crystal	space group	system	functional	remark	result
K2Ca2SbBi	P4mm	substitutional tellurium impurity at the bismuth site, substituted fraction x = 1/4	HSE06	doubtful	net spin moment of the cell 0.000 μB; largest spin moment on one atom 0.000 μB
Rb3CrO8	I-42m	substitutional manganese impurity at the chromium site, substituted fraction x = 1/4	PBEsol	-	net spin moment of the cell 3 μB; largest spin moment on one atom 0.985 μB
CaAl2SiO6	Cc	substitutional cadmium impurity at the aluminum site (4-fold site), substituted fraction x = 1/8	r²SCAN+D3(BJ)	-	net spin moment of the cell 1 μB; largest spin moment on one atom 0.610 μB
CsCuC2	P42/mmc	P substituting for C, 1 in 16	PBEsol	-	net spin moment of the cell 1 μB; largest spin moment on one atom 0.212 μB
Co5B2P	Fmmm	Ru substituting for Co (4-fold site), 1 in 20	HSE06	doubtful: the cells may be in different spin or electronic states, so their differences needn't come from the stated change	net spin moment of the cell 22.91 μB
KCeS2	R-3m	substitutional lanthanum impurity at the cerium site, substituted fraction x = 1/7	PBEsol	-	net spin moment of the cell 6 μB; largest spin moment on one atom 0.901 μB
BiSeO	I4/mmm	As substituting for Se, 1 in 10	r²SCAN+D4	-	net spin moment of the cell 1 μB; largest spin moment on one atom 0.186 μB
MgI2	P3m1	Te substituting for I (site 3 of 6), 1 in 24	SCAN+rVV10	-	net spin moment of the cell 1 μB; largest spin moment on one atom 0.412 μB
scheelite-type yttrium vanadate	-	substitutional cerium impurity at the yttrium site, x_Ce = 12.5%	r2SCAN	-	net spin moment of the cell 1 μB; largest spin moment on one atom 0.892 μB
MgCd2HgS4	Pm	neutral Hg vacancy, 32-atom cell	SOGGA	doubtful: the moment doesn't fit the electron count, so bands are partly filled on this k-mesh	net spin moment of the cell 1.674 μB; largest spin moment on one atom 0.168 μB
C	P6/mmm	B substituting for C, 1 in 36	ωB97X	doubtful	net spin moment of the cell 0.000 μB; largest spin moment on one atom 0.000 μB
Mn2ZnGa	P4/mmm	neutral gallium antisite on the manganese site, 32 atoms/cell	PBEsol	doubtful	net spin moment of the cell 37.77 μB
MgMoF5	C2/c	Ca substituting for Mg, 1 in 4	r2SCAN	not the ground state	net spin moment of the cell 12 μB; largest spin moment on one atom 1.962 μB
VPt3	Pm-3m	substitutional strontium impurity at the vanadium site, substituted fraction x = 1/8	HSE06	doubtful	net spin moment of the cell 7.21 μB
CoPdNi14	Amm2	neutral nickel vacancy (site 3 of 7), 48 atoms/cell	PBEsol	doubtful	net spin moment of the cell 32.43 μB
RbAuCl4 (rubidium tetrachloroaurate(III))	C2/c	substitutional sulfur impurity at the chlorine site (4-fold site), substituted fraction x = 1/24	PBEsol	-	net spin moment of the cell 1 μB; largest spin moment on one atom 0.542 μB
LiZn2GaO4	I-42m	Ag substituting for Zn, 1 in 8	AM05	-	net spin moment of the cell 0.999 μB; largest spin moment on one atom 0.306 μB
CsCd4P3	P4/mmm	substitutional tin impurity at the phosphorus site (4-fold site), substituted fraction x = 1/12	HSE06	doubtful	net spin moment of the cell 1 μB
LiBaSb	P63/mmc	neutral barium vacancy, 24 atoms/cell	PBEsol	-	net spin moment of the cell 0.091 μB; largest spin moment on one atom 0.012 μB
TiGeO4	I41md	neutral Ge vacancy, 48-atom cell	r2SCAN	doubtful: the moment doesn't fit the electron count, so bands are partly filled on this k-mesh	net spin moment of the cell 2.893 μB; largest spin moment on one atom 0.767 μB
orthorhombic barium silicide	Pnma	substitutional chlorine impurity at the silicon site (site 1 of 3), x_Cl = 6.25%	PBEsol	doubtful	net spin moment of the cell 0.333 μB; largest spin moment on one atom 0.029 μB
β-beryllium monoxide	-	substitutional antimony impurity at the beryllium site, substituted fraction x = 1/32	PBEsol	-	net spin moment of the cell 1 μB; largest spin moment on one atom 0.152 μB
Mg4Sn3Ge3O16	P3m1	neutral magnesium vacancy (site 2 of 4), 26 atoms/cell	r2SCAN	-	net spin moment of the cell 2 μB; largest spin moment on one atom 0.376 μB
In8Se7S	P3m1	neutral indium vacancy (site 2 of 8), 48 atoms/cell	LDA	doubtful	net spin moment of the cell 0.155 μB; largest spin moment on one atom 0.015 μB
Pt4Ni	I4/m	neutral O interstitial, 30-atom cell	HSE06	-	net spin moment of the cell 18.01 μB; largest spin moment on one atom 1.447 μB
H4FeO2Br2	C2/m	neutral oxygen vacancy, 36 atoms/cell	PBEsol	-	net spin moment of the cell 16 μB; largest spin moment on one atom 3.398 μB
La4Zr3O12	R-3	N substituting for O (4-fold site), 1 in 24	PBEsol	-	net spin moment of the cell 1 μB; largest spin moment on one atom 0.627 μB
SnTi3O7	P21/m	substitutional bismuth impurity at the tin site, substituted fraction x = 1/4	DD-r²SCANH	doubtful	net spin moment of the cell 0.500 μB; largest spin moment on one atom 0.106 μB
SrZnF4	C2/c	substitutional lutetium impurity at the strontium site, substituted fraction x = 1/4	PBEsol+D3	doubtful	net spin moment of the cell 0.117 μB; largest spin moment on one atom 0.052 μB
Se2F	P1	substitutional chlorine impurity at the selenium site (site 4 of 4), x_Cl = 12.5%	TASK	doubtful	net spin moment of the cell 0.500 μB; largest spin moment on one atom 0.161 μB
Y2ZnGeN4	Pm	substitutional carbon impurity at the nitrogen site (next to 2 Ge), substituted fraction x = 1/16	r²SCAN+D3(BJ)-ATM	-	net spin moment of the cell 1 μB; largest spin moment on one atom 0.537 μB
SrSiO3	Pm-3m	Ta substituting for Sr, 1 in 7	r²SCAN+D3(BJ)	doubtful: the moment doesn't fit the electron count, so bands are partly filled on this k-mesh	net spin moment of the cell 1.816 μB; largest spin moment on one atom 1.220 μB